1. Ga₂LaO₆Y in Pmc2₁: DFT (r2SCAN) elastic constant (C44) 76.8 GPa, elastic constant (C55) 122 GPa, elastic constant (C66) 102 GPa
2. IrO₇P₂ in P1̄, at 600 K: DFT (r2SCAN) lattice thermal conductivity 3.3 W/(m K), isotopically pure lattice thermal conductivity 3.3 W/(m K), lattice thermal conductivity in 100 nm grains 2.6 W/(m K), lattice thermal diffusivity 1.2 mm²/s, isochoric heat capacity 2.80 MJ/(m³ K), heat capacity weighted anharmonic linewidth percent of frequency 3.3